DFT results

compound, space group, functional, remark, heat of formation [eV/atom]
Zr₂Re₂STe₇, P3m1, r2SCAN meta-GGA, doubtful: it includes the strain energy of another functional's geometry, -0.47